Calculated properties

We ran transition-state theory on HSE06-D3(BJ)//r2SCAN+rVV10 on the etch step (*Ge)2SiCl2 + Cl2(g) → (*Ge)SiCl3 + *GeCl (Cl2 breaking the Si-Ge back bond; once the site has reacted with 1 Cl2; Ge in place of three of the site's Si neighbours) on dimer-reconstructed Si(100)-(2×1) surface with each dimer atom capped by one Cl (1.18 nm² cell) (remark: r2SCAN+rVV10 missed its lab check on barriers; a lower path may exist; includes the strain of a crowded layer) and found that its log10 of the reaction rate per free site (s⁻¹) from the gas at 1 Torr and 25 °C is -6.1, its log10 of the reaction rate per free site (s⁻¹) from the gas at 1 Torr and 250 °C is -2.5, its log10 of the reaction rate per free site (s⁻¹) from the gas at 1 Torr and 600 °C is -0.4, its log10 of the rate coefficient in s⁻¹ for crossing the activation barrier from the adsorbed state, 25 °C is 0.3 and its log10 of the rate coefficient in s⁻¹ for crossing the activation barrier from the adsorbed state, 250 °C is 5.2. We ran transition-state theory on RPBE//r2SCAN+rVV10 on the etch step (*O)SiF3 + COF2(g) → *OCOF + SiF4(g) (COF2 breaking the last Si-O back bond; once the site has reacted with 2 HF) on α-cristobalite SiO<sub>2</sub>(101) slab terminated with F at an areal density of 4.9 nm⁻² (1.63 nm² cell) (remark: r2SCAN+rVV10 missed its lab check on barriers) and found that its log10 of the reaction rate per free site in s⁻¹ from the gas phase at 1 Torr and 25 °C is -48.8, its log10 of the reaction rate per free site in s⁻¹ from the gas phase at 1 Torr and 250 °C is -28.0 and its log10 of the reaction rate per free site in s⁻¹ from the gas phase at 1 Torr and 600 °C is -16.8.